Computed values

overall reaction WCl5(g) + (5/6) (CH3)3CNH2(g) → W(s) + (5/6) CH3CCH(g) + (5/6) HCN(g) + 5 HCl(g) by r2SCAN+rVV10//rev-vdW-DF2 (remark: this method missed its lab check, putting depositions too far uphill) => reaction energy (electronic) 5.73 eV, Gibbs free energy change at 200 °C for gaseous reactants and products each at 1 bar 1.82 eV, Gibbs free energy change at 300 °C for gaseous reactants and products each at 1 bar 1.14 eV, Gibbs free energy change at 400 °C for gaseous reactants and products each at 1 bar 0.46 eV
cubic Sc2O3 in Ia-3, Mg on Sc's site next to Mg on Sc's site, charge 0, on the Sc site with 6 O at 2.08 to 2.16 Å and the Sc site with 6 O at 2.12 Å by DFT (r2SCAN) (remark: such values missed their lab check) => O 1s E_B(defective) − E_B(pristine) in the initial-state picture for an atom 3.1 Å from the defect centre -0.28 eV, initial-state ΔE_B(O 1s), defective minus perfect crystal, for a single atom 3.7 Å from the defect centre (lower signed value of 2 site types there) -0.35 eV, initial-state O 1s core-level binding energy shift relative to the pristine crystal for an atom 3.7 Å from the defect center (higher value of 2 inequivalent site types at that distance) -0.10 eV, O 1s E_B(defective) − E_B(pristine) in the initial-state picture for an atom 3.9 Å from the defect centre -0.41 eV
Cl diffusion within the Σ5 symmetric tilt grain boundary with (210) boundary plane and [001] tilt axis in fcc Au by DFT (PBEsol) (remark: the same calculation in r2SCAN missed its lab check) => activation energy for diffusion along [001] (including any defect formation energy) 0.81 eV
α-cristobalite SiO2(101) with 4.9 single silanols per nm², band of the O-H stretch of weakly hydrogen-bonded OH bonded to Si (one mode per cell) at the reacting site before the step O-SiMe3* + ZrCp(NMe2)3 → O-Zr(C5H5)(NMe2)2* + SiMe3(NMe2) (earlier: SiMe3(NMe2) binds at O-H and loses NMe2 as HNMe2), 1.6 nm² cell by r2SCAN+rVV10 => ⟨d⟩ of the stretching bonds 0.968 Å, axial component of the bond's Cartesian interatomic force constant 47.1 eV/Å², length of the H···O hydrogen bond 2.30 Å
reaction Rh(acac)(cod)* → Rh(acac)* + cod* on Rh(211), acac: acetylacetonate, cod: 1,5-cyclooctadiene by RPBE//rev-vdW-DF2 (remark: the barrier may be too low, as DFT didn't follow the whole path; the barrier may be far too high, as the path may not begin at the reactant's lowest pose; DFT didn't follow the whole path) => energy barrier for the surface reaction from the adsorbed initial state 0.35 eV, saddle-point energy with respect to the gaseous reactant 0.19 eV
Ru in P63/mmc, ordered alloy with Te on 1 of 16 Ru sites, neutral Ru15Te cell of symmetry P-6m2 by DFT (r2SCAN) => average cell edge a reduced to the host unit cell 2.725 Å, mean cell parameter c, normalised to the host cell 4.316 Å
hydroxylated (010) face of beta-Ga2O3 bearing 5.8 terminal and 5.8 bridging OH groups per square nanometer, adsorbed product of the step OH* + CF3COOH → O2CCF3* + H2O, coverage 0.73 per nm² by r2SCAN on r2SCAN+rVV10 geometries (remark: the product may have lower forms) => ΔE_vac relative to the adsorbate-free surface 0.38 eV
the gas-phase dissociative ionization e⁻ + RuH(hfac)(CO)2 → RuH(CO)2⁺ + hfac + 2 e⁻, hfac: hexafluoroacetylacetonato by PBE0-D3(BJ)//ωB97X-D3(BJ) (remark: not checked against measurements) => thermodynamic threshold (T = 0 K) 12.16 eV
hydroxylated monoclinic HfO2(001), with 7.6 bridging OH per nm², then modified (OH replaced by Cl: 0.9 per nm²), recoil ejection of HfCl from the surface, kick along the outward normal to the group HfCl as a whole with ligands that it shared with its neighbours, which has 5 Hf-O and 1 Cl-Hf bonds to the surface and whose Hf lies 1.80 Å below the highest atom, 1.06 nm² cell at 0 K, one trajectory after a recoil of 18.21 eV by r2SCAN molecular dynamics (remark: may be off, as the trajectory didn't conserve energy well) => increase in potential energy at t = 140.8 fs 12.26 eV, increase in potential energy at t = 172.3 fs 11.32 eV, increase in potential energy at t = 205.3 fs 11.12 eV, increase in potential energy at t = 242.83 fs 11.74 eV, increase in potential energy at t = 283.3 fs 11.51 eV, increase in potential energy at t = 322.3 fs 11.70 eV
gaseous Co(CO)(NO)(CNMe), name: carbonyl(methyl isocyanide)(nitrosyl)cobalt by ωB97M-V//ωB97X-D3(BJ) (remark: not checked against measurements; spin-contaminated) => vertical electron affinity EA_v 0.35 eV
O dangling bond backed by one Al near the amorphous Al2O3/monolayer MoS2 interface, 0.9 Å into the amorphous Al2O3 from interface 2, total charge 0, reaction: O-H → bare O + H on a nearby anion by HISS + transition-state theory with a kT/h prefactor (remark: one path at one site in one model; the atom ends bonded to another, not bare; a route with other bond changes is lower; not checked against measurements) => decadic logarithm of the ZPVE-corrected rate constant of the reverse reaction in s⁻¹ at 125 °C 9.8, decadic logarithm of the ZPVE-corrected rate constant of the reverse reaction in s⁻¹ at 400 °C 11.3
bixbyite indium(III) oxide, (V_O + N_O) complex, net spin 0 μB at charge +3 and 1 μB at charge +2, in a metastable form at charge +2 by hybrid DFT (HSE06) (remark: one charge is never the lowest (negative U); the pair isn't bound at some charges; depends on the cell's size; such energies were too low in their lab check) => E_abs for electron photoemission to the conduction band from q = +2 (vertical) 0.55 eV
freestanding ZrO2 membrane with (001) faces and 6 cation layers, derived from the monoclinic P21/c polymorph, 2×1 cell, bare, doped with 1 Sn for Zr per 54 Å² cell, dopants in the second cation layer by r2SCAN+rVV10 (remark: not checked against measurements) => mean change on doping in the bond vectors of cation layer 1, counted from the face near the dopants 0.16 Å, mean change on doping in the bond vectors of cation layer 2, counted from the face near the dopants 0.16 Å, mean change on doping in the bond vectors of cation layer 3, counted from the face near the dopants 0.05 Å, mean change on doping in the bond vectors of cation layer 4, counted from the face near the dopants 0.02 Å, mean change on doping in the bond vectors of cation layer 5, counted from the face near the dopants 0.01 Å, mean change on doping in the bond vectors of cation layer 6, counted from the face near the dopants 0.00 Å
fluorinated monoclinic ZrO2(-111), with 18.0 F per nm², etch step *ZrF4 + HCl(g) → *ZrF4-Cl + H (on 1 O), where Cl is shared with Zr (HCl splitting its H-Cl bond), at a site with one Zr that starts bonded to O at 1.97, O at 1.99, O at 2.24, F at 2.02, F at 2.07, F at 2.16 and F at 2.36 Å, 1.33 nm² cell by RPBE//r2SCAN+rVV10 (remark: not checked against measurements; the surface is metastable, as it has a lower form) => adsorption energy E_ads before reaction (negative = exothermic) 0.22 eV
ferroelectric lithium tantalate in No. 161, Ba_Li center by hybrid DFT (HSE06) (remark: a lower state may be missing; a further charge may be stable; this method missed its lab check) => most positive stable charge state 1 e, lowest charge state that is stable 0.00 e
substitutional F at the O site in low-density amorphous InGaZnO4 (ρ = 4.75 g/cm³), at an O site originally bonded to Ga at 1.84 Å, Ga at 2.02 Å, In at 2.25 Å, Zn at 2.35 Å by HSE06 (relaxed in HSE06) (remark: a learned potential made the glass; not checked against measurements; one site in one model) => Fermi level, counted upwards from the conduction band minimum, at which the ion takes two electrons and parts into a neutral O vacancy and a distant ion (charge +1) 0.43 eV
W_Se in free-standing monolayer 2H-MoSe2 by dielectric-dependent range-separated hybrid r2SCAN (remark: such values missed their lab check) => trap level E_t − E_v (2+/+) -0.06 eV, trap depth E_c − E_t (2+/+) 2.49 eV, Fermi-level position of the +2/+1 charge-state transition, with the vacuum level as zero -6.04 eV, trap level E_t − E_v (+/0) 1.07 eV, trap depth E_c − E_t (+/0) 1.37 eV, Fermi-level position of the +1/0 charge-state transition, with the vacuum level as zero -4.92 eV
aqueous cleavage of the Ge-N bond of Ge(OH)3-NHGeH3 (a cluster model of germanium oxynitride) by water, 3 further explicit waters, in pure water, associative path by PBE0-D3(BJ)/SMD//B3LYP-D4 (remark: this method missed its lab check) => free energy of activation ΔG_act (25 °C, max. rise from reactants or any prior minimum) 49.1 kJ mol⁻¹, log10 of the per-bond transition state theory rate in s⁻¹ at 25 °C in pure H2O 4.2
hydroxylated bixbyite Y2O3(111), with 3.1 bridging OH per nm², C atom (in C2H5O; bonded to 2 H, O and C) of reacted EtOH (split into C2H5O (on Y) and H (on O)), coverage 0.52 per nm² by r2SCAN on r2SCAN+rVV10 geometries (remark: other products may be lower) => Bader charge on C in the ground state 0.69 e, Bader charge on C in the core-hole state, including the charge of the hole -0.47 e, adsorbate Bader electron gain in the core-hole state (overstates charge transfer) 0.14
surface reaction SiI2CH3_ads → SiICH3_ads + I_ads on Ti5Si3(0001), Si/Ti termination by optB88-vdW//rev-vdW-DF2 (remark: not checked against measurements; the program warned about an electronic state) => energy change of the surface reaction, each species adsorbed on its own -1.23 eV
amorphous Ga-Zn mixed oxide with a molar Ga-to-Zn ratio of 1:1, Zn atom (bonded to 4 O at 1.94 to 2.06 Å), defect-free, quenched sample 5 by LAK on r2SCAN geometries (remark: such values missed their lab check; a learned potential made the glass; the sign means little, as η is near 1) => electric quadrupole interaction constant C_Q(⁶⁷Zn) -18.6 MHz
Cu3Au in Pm-3m, cleavage on the (111) plane, L12 structure by DFT (r2SCAN) (remark: this method missed its lab check; leaves out plastic flow and lattice trapping) => mode I critical stress intensity factor from the Griffith criterion, minimized over crack-front directions 0.67 MPa m^0.5, ideally brittle (Griffith) mode I toughness, maximised over crack front orientation 0.68 MPa m^0.5
surface step Co(CO)4(ads) → Co(CO)3(ads) + CO(ads) on Co/Si-terminated CoSi(100) with a preadsorbed H coverage of 12.8 nm⁻², 1.17 nm² cell by r2SCAN+rVV10//rev-vdW-DF2 (remark: the same calculation in rev-vdW-DF2 missed its lab check on clean surfaces' barriers; the slab's lower magnetic state isn't used; the clean surface's value is doubtful; further bonds break past the saddle) => TS energy shift, covered minus clean surface, gas-referenced 1.93 eV
H2* + I* → HI* + H* at the Mo/Si-terminated (110) facet of tetragonal MoSi2 by RPBE//rev-vdW-DF2 => ΔE‡ from the separately adsorbed reactants 1.36 eV
(CH3)2NNH2 adsorbed on Mo(110) with a precoverage of 3.6 PF3 nm⁻², 1.12 nm² cell by rev-vdW-DF2 => shortest adsorbate-to-substrate N–Mo bond distance 2.25 Å, r_max(C–N), adsorbate-internal bonds 1.49 Å, N–N bond length in the adsorbate 1.49 Å
gas-phase dissociative electron attachment e⁻ + Cr(CO)4(PMe3) → Cr(CO)4⁻ + PMe3 by ωB97M-V//ωB97X-D3(BJ) (remark: not checked against measurements) => thermodynamic threshold (T = 0 K) 0.30 eV
substrate-free Hf0.5Zr0.5O2 film 6 cation layers thick, cut parallel to the (110) plane of the tetragonal P42/nmc crystal, indexed on a 3.6 × 3.6 × 5.2 Å cell, Hf and Zr in alternate planes, with 1 × (O replaced by 2 Cl) on each face per 26 Å² cell by r2SCAN+rVV10 (remark: not checked against measurements; the film left that phase as it relaxed, and what it became depends on the search) => mean cation Bader charge Q_B in cation layer 1 from the higher-vacuum-level side 2.54 e, mean cation Bader charge Q_B in cation layer 2 from the higher-vacuum-level side 2.66 e, mean cation Bader charge Q_B in cation layer 3 from the higher-vacuum-level side 2.66 e, mean cation Bader charge Q_B in cation layer 4 from the higher-vacuum-level side 2.66 e, mean cation Bader charge Q_B in cation layer 5 from the higher-vacuum-level side 2.66 e, mean cation Bader charge Q_B in cation layer 6 from the higher-vacuum-level side 2.55 e
N2H4 adsorption on fluorinated rutile-phase TiO2(110) (5.2 F_t and 5.2 F_br per nm²), coverage 0.87 per nm², intact by r2SCAN+rVV10 (remark: the surface is metastable, as it has a lower form) => deformation energy of the substrate 1.02 eV, adsorbate deformation energy 0.22 eV, interaction energy of the strained adsorbate and surface in the distortion/interaction analysis -2.49 eV, non-local dispersion part of the adsorption energy -0.25 eV, ΔZPVE upon adsorption 0.13 eV, highest adsorbate harmonic frequency 3547 cm⁻¹
nickel monoaluminide in No. 221, randomly distributed substitutional Ga on Al sites, 6.1 per 100 lattice sites, or 12% of the Al sites by LDA on PBEsol geometries => electronic density of states at the Fermi energy, N(E_F) 0.39 states/(eV atom)
tantalum in No. 136, Rh impurity by optB86b-vdW on r2SCAN geometries (remark: the same calculation in r2SCAN missed its lab check) => activation energy for interstitial diffusion at equilibrium, referenced to the most stable site 4.32 eV
hexagonal gallium nitride, (In_Ga + Ge_Ga) complex, charge +1, atom: Ge with 4 N at 1.86 to 1.89 Å, part of the defect by PBEsol ΔSCF on r2SCAN geometries (remark: such values missed their lab check) => Ge 2p core-level shift with respect to Ge_Ga in the +1 charge state -0.05 eV
wurtzite ZnS with Cd on 8.33% of the cation sites, stress-free, one quasi-random Zn44Cd4S48 cell by DFT (r2SCAN) (remark: not checked against measurements) => low-frequency dielectric constant for E ⊥ c, clamped cell 8.34, static dielectric constant along c at fixed strain 8.86, in-plane optical dielectric constant (perpendicular to c) 5.36, high-frequency dielectric constant parallel to the c axis 5.46